CdAlSbSe (R3m), temperature: 300 by Boltzmann equation in r2SCAN+rVV10 => mean κ_lat at T = 300 K obtained by solving the phonon Boltzmann equation with r2SCAN force constants 8.72 W/m-K, lowest principal lattice thermal conductivity at 300 K from the phonon Boltzmann equation with r2SCAN force constants 7.51 W/m-K, lattice thermal conductivity anisotropy ratio κ_max/κ_min at 300 K (BTE, r2SCAN) 1.24, mean fractional phonon linewidth at T = 300 K from r²SCAN Boltzmann transport calculations 1.07 %, relative coherence contribution to the lattice thermal conductivity at 300 K (BTE, r2SCAN) 0.63 %
HgAl2GeAs4 (I-42m), temperature: 300 by Boltzmann equation in r2SCAN => mean κ_lat at T = 300 K obtained by solving the phonon Boltzmann equation with r2SCAN force constants 6.31 W/m-K, lowest principal lattice thermal conductivity at 300 K from the phonon Boltzmann equation with r2SCAN force constants 5.46 W/m-K, lattice thermal conductivity anisotropy ratio κ_max/κ_min at 300 K (BTE, r2SCAN) 1.23, mean fractional phonon linewidth at T = 300 K from r²SCAN Boltzmann transport calculations 0.85 %, relative coherence contribution to the lattice thermal conductivity at 300 K (BTE, r2SCAN) 1.17 %
Zn2Pt2SnO8 (Pnnm), temperature: 300 by Boltzmann equation in r2SCAN => mean κ_lat at T = 300 K obtained by solving the phonon Boltzmann equation with r2SCAN force constants 18.99 W/m-K, lattice thermal conductivity along the least conductive direction at 300 K (r2SCAN) 6.14 W/m-K, lattice thermal conductivity anisotropy κ_max/κ_min at 300 K (r2SCAN) 6.4, mode-averaged phonon linewidth normalized by frequency at 300 K with the r2SCAN meta-GGA 0.9 %, relative coherence contribution to the lattice thermal conductivity at 300 K (BTE, r2SCAN) 1.38 %
MgHf(BO3)2 (R-3), temperature: 300 by Boltzmann equation in r2SCAN => mean κ_lat at T = 300 K obtained by solving the phonon Boltzmann equation with r2SCAN force constants 9.24 W/m-K, lowest principal lattice thermal conductivity at 300 K from the phonon Boltzmann equation with r2SCAN force constants 7.79 W/m-K, lattice thermal conductivity anisotropy ratio κ_max/κ_min at 300 K (BTE, r2SCAN) 1.28, mean fractional phonon linewidth at T = 300 K from r²SCAN Boltzmann transport calculations 1.22 %, relative coherence contribution to the lattice thermal conductivity at 300 K (BTE, r2SCAN) 2.94 %
ZnGa2GeN4 (I-4), temperature: 300, grain: 20 by Boltzmann equation in r2SCAN => mean κ_lat at T = 300 K obtained by solving the phonon Boltzmann equation with r2SCAN force constants 87.28 W/m-K, lowest principal lattice thermal conductivity at 300 K from the phonon Boltzmann equation with r2SCAN force constants 85.87 W/m-K, lattice thermal conductivity anisotropy ratio κ_max/κ_min at 300 K (BTE, r2SCAN) 1.02, mean fractional phonon linewidth at T = 300 K from r²SCAN Boltzmann transport calculations 0.32 %, relative coherence contribution to the lattice thermal conductivity at 300 K (BTE, r2SCAN) 0.14 %, average lattice thermal conductivity at 300 K for a grain size of 20 nm (r2SCAN) 10.8 W/m-K
HfTiSnO6 (P42nm), temperature: 300 by Boltzmann equation in r2SCAN => mean κ_lat at T = 300 K obtained by solving the phonon Boltzmann equation with r2SCAN force constants 8.32 W/m-K, lattice thermal conductivity along the least conductive direction at 300 K (r2SCAN) 8.10 W/m-K, lattice thermal conductivity anisotropy ratio κ_max/κ_min at 300 K (BTE, r2SCAN) 1.07, mean fractional phonon linewidth at T = 300 K from r²SCAN Boltzmann transport calculations 2.21 %, relative coherence contribution to the lattice thermal conductivity at 300 K (BTE, r2SCAN) 6.05 %
MnGe2O6 (P42/mnm), temperature: 300, grain: 20 by Boltzmann equation in r2SCAN (remark: without scattering by spins) => mean κ_lat at T = 300 K obtained by solving the phonon Boltzmann equation with r2SCAN force constants 35.73 W/m-K, lowest principal lattice thermal conductivity at 300 K from the phonon Boltzmann equation with r2SCAN force constants 31.51 W/m-K, lattice thermal conductivity anisotropy ratio κ_max/κ_min at 300 K (BTE, r2SCAN) 1.40, average lattice thermal conductivity at 300 K for a grain size of 20 nm (r2SCAN) 10.1 W/m-K
Zn2AuGaTe4 (I-42m), temperature: 300 by Boltzmann equation in r2SCAN => mean κ_lat at T = 300 K obtained by solving the phonon Boltzmann equation with r2SCAN force constants 1.47 W/m-K, lowest principal lattice thermal conductivity at 300 K from the phonon Boltzmann equation with r2SCAN force constants 1.25 W/m-K, lattice thermal conductivity anisotropy ratio κ_max/κ_min at 300 K (BTE, r2SCAN) 1.26, mean fractional phonon linewidth at T = 300 K from r²SCAN Boltzmann transport calculations 3.57 %, relative coherence contribution to the lattice thermal conductivity at 300 K (BTE, r2SCAN) 6.50 %